TiTa₂Ge₆ (space group C222)
functional: PET-MAD-S 1.6 (machine-learned potential)
E_f: -0.3 eV atom⁻¹

La₃Rh₂InGa₂ (space group Amm2)
functional: DFT-r2SCAN
E_f: -0.7 eV atom⁻¹